Calculated properties

A (100)-oriented surface of LaIr2Al2 (space group No. 129) (t_film = 8.5 Å) was studied in MS-B86bl, where its work function equals 3.86 eV.
A (11-20)-oriented surface of CaPdCuZn (space group No. 160) (t_film = 6.4 Å) was studied in hybrid DFT (HSE06), where its work function equals 3.84 eV.
Within DFT (PBEsol), a (001)-oriented surface of AuHgS (space group No. 12) (t_film = 19.4 Å) (remark: doubtful: the k-mesh, or the interpolation on it, may be too coarse) is found to have a work function of 4.72 eV.
Within DFT (PBEsol), the (110) surface of Ta5W (space group P4/mmm) (6.9 Å film) is found to have a work function of 4.85 eV.